crystal; space group; case; method; surface energy γ [J/m2]
SmZrPt6; Fm-3m; (111) surface; r2SCAN meta-GGA; 1.8